{"formula": "α-cristobalite SiO2(101) with 4.9 single silanols per nm²", "case": "band of the Si-O stretch of OH bonded to Si (mixed with the motion of the slab's own bonds; bend of OH bonded to Si; 2 modes per cell) at the reacting site before the step O-SiMe3* + ZnEt2 → O-ZnEt* + SiMe3Et (earlier: SiMe3(NMe2) binds at O-H and loses NMe2 as HNMe2), 1.6 nm² cell", "xc": "rev-vdW-DF2", "mean length of the bonds involved in the stretch [Å]": 1.638}